First-principles data

* Rb2MgH2F2 in I4/mmm: DD-r²SCANH with spin-orbit coupling Eg^dir − Eg (DD-r2SCANH) 0.01 eV
* Y2Se2S in Cmcm: DD-r²SCANH with spin-orbit coupling Eg^dir − Eg (DD-r2SCANH) 0.54 eV
* SrBaNH in P3m1: DD-r²SCANH with spin-orbit coupling Eg^dir − Eg (DD-r2SCANH) 0.05 eV
* demicheleite-(I) (bismuth thioiodide): DD-r²SCANH with spin-orbit coupling Eg^dir − Eg (DD-r2SCANH) 0.03 eV
* Zn6SiO8 in P-42m: DD-r²SCANH with spin-orbit coupling Eg^dir − Eg (DD-r2SCANH) 0.05 eV
* CdP4 (cadmium tetraphosphide) in P21/c: DD-r²SCANH with spin-orbit coupling Eg^dir − Eg (DD-r2SCANH) 0.19 eV
* CaTl2Se2 in R-3m: DD-r²SCANH with spin-orbit coupling Eg^dir − Eg (DD-r2SCANH) 0.30 eV
* Ca(ClO2)2 in C2/m: DD-r²SCANH Eg^dir − Eg (DD-r2SCANH) 0.07 eV
* malayaite (SnCaSiO5): DD-r²SCANH with spin-orbit coupling Eg^dir − Eg (DD-r2SCANH) 0.12 eV
* BeNaP in P63/mmc: DD-r²SCANH Eg^dir − Eg (DD-r2SCANH) 0.53 eV
* Rb2LuInF6 in I4/m: DD-r²SCANH with spin-orbit coupling Eg^dir − Eg (DD-r2SCANH) 0.05 eV
* CsNaS in P4/nmm: DD-r²SCANH with spin-orbit coupling Eg^dir − Eg (DD-r2SCANH) 0.11 eV
* CdPb2TeO6 in R-3: DD-r²SCANH with spin-orbit coupling Eg^dir − Eg (DD-r2SCANH) 0.74 eV
* Cs3SbO3 in P213: DD-r²SCANH with spin-orbit coupling Eg^dir − Eg (DD-r2SCANH) 0.01 eV
* BaLi2SiS4 in I-42m: DD-r²SCANH with spin-orbit coupling Eg^dir − Eg (DD-r2SCANH) 0.00 eV
* Cs3AgO in P63/mmc: DD-r²SCANH with spin-orbit coupling Eg^dir − Eg (DD-r2SCANH) 0.04 eV